DFT results

B3LYP-D4/C-PCM gives the first transition state in the aqueous cleavage of the Hf-O bond of Hf(OSiH3)2(OH)-OSiH3 (a cluster model of a silicate of Hf) by HF with H3O⁺ (3 further explicit waters, etchant at 1 mol/L, its parts already together, a path on which the metal first binds the new group; at this point: Hf-F forms and H transfer) a d(Hf–O) for the bond to the leaving group of 1.985 Å, an imaginary frequency (absolute value) of 87 1/cm, a forming Hf–F bond distance of 2.822 Å and an attack angle relative to the bond to the leaving group of 70 degrees.
ωB97X-D3(BJ) gives the gas-phase protolysis Hf(CH3O)(OH)3 + H2O → Hf(OH)4 + CH3OH a length of the newly formed Hf–O bond in the first product of 1.93 Å, a Mayer bond order of the new Hf-O bond in the first product of 0.99, a net atomic charge of Hf in the first product by Hirshfeld partitioning of 0.88 e, a d(H–O) of the new bond in the second product of 0.96 Å and a Mayer bond index for the H-O bond formed in the second product of 0.98.